| compound | space group | case | theory | deformation potential constant for holes [eV] |
|---|---|---|---|---|
| LiNbO3-type ZnTiO3 | R3c | - | strained cells' levels (r2SCAN, without spin-orbit coupling) | 1.0 |
| YCu2ScTe4 | P3m1 | temperature: 300, bands: hse06, carriers: holes, doping: 19 | strained cells' levels (r2SCAN, without spin-orbit coupling) | 2.1 |
| Zn₃SeS₂ | Cc, no. 9 | temperature: 900, bands: hse06, carriers: holes, doping: 19 | strained cells' levels (r2SCAN, without spin-orbit coupling) | 1.9 |
| InSbSe | Pm, no. 6 | - | strained cells' levels (r2SCAN, without spin-orbit coupling) | 1.3 |
| ZnAlAsSe | R3m, no. 160 | - | strained cells' levels (r2SCAN, without spin-orbit coupling) | 2.8 |
| wurtzite-stannite Cu2ZnGeS4 | Pmn21 | temperature: 600, bands: hse06, carriers: holes, doping: 19 | strained cells' levels (r2SCAN, without spin-orbit coupling) | 1.9 |
| cubic perovskite barium stannate | - | - | strained cells' levels (r2SCAN, without spin-orbit coupling) | 2.4 |
| CdAlSbSe | R3m, no. 160 | - | strained cells' levels (r2SCAN, without spin-orbit coupling) | 3.1 |